DFT results

formula & space group & system & theory & remark & E$_{surf}$ [J m-2] \\
\hline
zincblende GaN & F$\bar{4}$3m & (110) slab, 4.8 Å thick & DFT-LDA & doubtful: it includes the strain energy of another functional's geometry & 2.43 \\
NiAs-type SnCu & - & (10$\bar{1}$0) slab, 14.1 Å thick & PET-OMAD-S (machine-learned potential) & - & 0.88 \\